| compound | space group | functional | ρ_calc [g/cc] | energy relative to the most stable decomposition products [meV per atom] | cohesive energy of the solid [eV per atom] | density of states at the Fermi energy [per eV per atom] |
|---|---|---|---|---|---|---|
| Cu3RuTi6 | P4/mmm | r2SCAN+rVV10 | 6.49 | 52 | 5.07 | 0.95 |